Calculated properties

Ga (Pa3̄, #205) was studied in DFT-r2SCAN, where its R at 589 nm equals 90.38 %, its real part of the complex refractive index at 589 nm equals 1.236, its extinction coefficient κ (λ = 589 nm) equals 6.811, its real part of the complex refractive index at 193 nm equals 0.392 and its extinction coefficient κ (λ = 193 nm) equals 2.034. Experimentally, Ga (phase not stated) has a refractive index of 0.84 (at 488 nm, labelled extraordinary ray). Within DFT-PBEsol, Nb₃MoRu₂ (P4/mmm, #123) (-0.75% uniaxial deformation along [001]) is found to have a R at 589 nm of 66.35 %, a real part of the complex refractive index at 589 nm of 4.186, an extinction coefficient κ (λ = 589 nm) of 4.782, a real part of the complex refractive index at 193 nm of 0.915 and an extinction coefficient κ (λ = 193 nm) of 3.119. Ta2MoGe2Si4 (C2) (at 6 GPa) was studied in LAK, where its R at 589 nm equals 51.12 %, its real part of the complex refractive index at 589 nm equals 4.971, its extinction coefficient κ (λ = 589 nm) equals 2.243, its real part of the complex refractive index at 193 nm equals 2.274 and its extinction coefficient κ (λ = 193 nm) equals 3.345. Within DFT-PBEsol, alpha-NbPd₃ (-1.2% biaxial strain parallel to (001)) is found to have a R at 589 nm of 54.75 %, a real part of the complex refractive index at 589 nm of 4.903, an extinction coefficient κ (λ = 589 nm) of 2.915, a real part of the complex refractive index at 193 nm of 0.937 and an extinction coefficient κ (λ = 193 nm) of 2.285. PdIn (Pm-3m) (+1.2% biaxial strain in the (110) plane) was studied in GAM, where its R at 589 nm equals 49.71 %, its real part of the complex refractive index at 589 nm equals 2.097, its extinction coefficient κ (λ = 589 nm) equals 2.662, its real part of the complex refractive index at 193 nm equals 1.233 and its extinction coefficient κ (λ = 193 nm) equals 2.079. TiCoGe (P6̄2m, #189) (under 2.5 GPa) was studied in DFT-PBEsol, where its R at 589 nm equals 55.89 %, its real part of the complex refractive index at 589 nm equals 3.563, its extinction coefficient κ (λ = 589 nm) equals 3.389, its real part of the complex refractive index at 193 nm equals 1.770 and its extinction coefficient κ (λ = 193 nm) equals 1.985. Within DFT-r2SCAN, In₇N₃Sb₂As₂ (P1, #1) is found to have a R at 589 nm of 36.58 %, a real part of the complex refractive index at 589 nm of 3.413, an extinction coefficient κ (λ = 589 nm) of 1.432, a real part of the complex refractive index at 193 nm of 1.499 and an extinction coefficient κ (λ = 193 nm) of 2.106. Within DFT-PBEsol, Zn3MgS4 (Cmmm) is found to have a R at 589 nm of 29.11 %, a real part of the complex refractive index at 589 nm of 3.342, an extinction coefficient κ (λ = 589 nm) of 0.061, a real part of the complex refractive index at 193 nm of 1.808 and an extinction coefficient κ (λ = 193 nm) of 2.273. ZrCuGe (P4/nmm) was studied in DFT-PBEsol, where its R at 589 nm equals 49.85 %, its real part of the complex refractive index at 589 nm equals 3.660, its extinction coefficient κ (λ = 589 nm) equals 2.735, its real part of the complex refractive index at 193 nm equals 2.019 and its extinction coefficient κ (λ = 193 nm) equals 2.537. YAgO₃ (R3̄c, #167) was studied in MS-B86bl, where its R at 589 nm equals 15.95 %, its real part of the complex refractive index at 589 nm equals 1.648, its extinction coefficient κ (λ = 589 nm) equals 0.912, its real part of the complex refractive index at 193 nm equals 2.136 and its extinction coefficient κ (λ = 193 nm) equals 0.887. Hf₅VC₆ (C2/m, #12) was studied in DFT-PBEsol, where its R at 589 nm equals 46.59 %, its real part of the complex refractive index at 589 nm equals 3.614 and its real part of the complex refractive index at 193 nm equals 1.939. Within DFT-r2SCAN, V₂Ni₇ (C2/m, #12) (in the unit cell of Ta₂Ni₇) is found to have a R at 589 nm of 69.51 %, a real part of the complex refractive index at 589 nm of 3.067, an extinction coefficient κ (λ = 589 nm) of 4.867, a real part of the complex refractive index at 193 nm of 1.147 and an extinction coefficient κ (λ = 193 nm) of 2.148. W₂MoS₂Se₂Te₂ (P3m1, #156) (+3% biaxial strain parallel to (0001)) was studied in r2SCAN+D3(BJ), where its R at 589 nm equals 37.72 %, its real part of the complex refractive index at 589 nm equals 3.910, its extinction coefficient κ (λ = 589 nm) equals 1.002, its real part of the complex refractive index at 193 nm equals 1.726 and its extinction coefficient κ (λ = 193 nm) equals 1.917. AgCu₃ (P4/nmm, #129) was studied in TM, where its R at 589 nm equals 71.34 %, its real part of the complex refractive index at 589 nm equals 1.174, its extinction coefficient κ (λ = 589 nm) equals 3.415, its real part of the complex refractive index at 193 nm equals 1.048 and its extinction coefficient κ (λ = 193 nm) equals 1.516. Within DFT-r2SCAN, Cu₂SiSe₃ (Cm, #8) (Cm-ordered, unlike-pair fraction 50%) is found to have a R at 589 nm of 30.45 %, a real part of the complex refractive index at 589 nm of 3.184, an extinction coefficient κ (λ = 589 nm) of 0.898, a real part of the complex refractive index at 193 nm of 2.189 and an extinction coefficient κ (λ = 193 nm) of 1.993. NiAuSb4 (P4/mmm) was studied in DFT-PBEsol, where its R at 589 nm equals 71.58 %, its real part of the complex refractive index at 589 nm equals 2.181, its real part of the complex refractive index at 193 nm equals 0.854 and its extinction coefficient κ (λ = 193 nm) equals 2.238. In₃GaAs₃Sb (P4/mmm, #123) was studied in DFT (LDA), where its R at 589 nm equals 71.05 %, its real part of the complex refractive index at 589 nm equals 3.974, its extinction coefficient κ (λ = 589 nm) equals 5.492, its real part of the complex refractive index at 193 nm equals 1.036 and its extinction coefficient κ (λ = 193 nm) equals 2.259. Within DFT-PBEsol, Ag₂CdSnTe₄ (I4̄2m, #121) (uniaxial [001] strain of +2%, laterally clamped) is found to have a R at 589 nm of 31.16 %, a real part of the complex refractive index at 589 nm of 3.276, an extinction coefficient κ (λ = 589 nm) of 0.866, a real part of the complex refractive index at 193 nm of 1.200 and an extinction coefficient κ (λ = 193 nm) of 1.985. ScHfIn₄ (F4̄3m, #216) was studied in AM05, where its R at 589 nm equals 65.32 %, its real part of the complex refractive index at 589 nm equals 3.598, its extinction coefficient κ (λ = 589 nm) equals 4.512, its real part of the complex refractive index at 193 nm equals 0.562 and its extinction coefficient κ (λ = 193 nm) equals 2.393. NbPdNi2Si4 (Pm) was studied in DFT-PBEsol, where its R at 589 nm equals 50.36 %, its real part of the complex refractive index at 589 nm equals 3.463, its extinction coefficient κ (λ = 589 nm) equals 2.826, its real part of the complex refractive index at 193 nm equals 1.975 and its extinction coefficient κ (λ = 193 nm) equals 2.635. Ti₅Rh₄Al (P4/mmm, #123) was studied in DFT-PBEsol, where its R at 589 nm equals 49.32 %, its real part of the complex refractive index at 589 nm equals 3.422, its extinction coefficient κ (λ = 589 nm) equals 2.730, its real part of the complex refractive index at 193 nm equals 1.125, its extinction coefficient κ (λ = 193 nm) equals 2.500 and its minimum optical phonon frequency ω_min at the Γ point (imaginary modes negative) equals 60.96 cm-1. AgAuSn (F4̄3m, #216) was studied in DFT-r2SCAN, where its R at 589 nm equals 75.24 %, its real part of the complex refractive index at 589 nm equals 0.931, its extinction coefficient κ (λ = 589 nm) equals 3.364 and its extinction coefficient κ (λ = 193 nm) equals 1.561. Within DFT-r2SCAN, WPtCu (I4mm, #107) is found to have a R at 589 nm of 51.44 %, a real part of the complex refractive index at 589 nm of 3.391, a real part of the complex refractive index at 193 nm of 1.433 and an extinction coefficient κ (λ = 193 nm) of 2.405. Within DFT-PBEsol, HfAg (P4/nmm, #129) is found to have a R at 589 nm of 56.35 %, a real part of the complex refractive index at 589 nm of 3.826, an extinction coefficient κ (λ = 589 nm) of 3.431, a real part of the complex refractive index at 193 nm of 1.799 and an extinction coefficient κ (λ = 193 nm) of 1.939.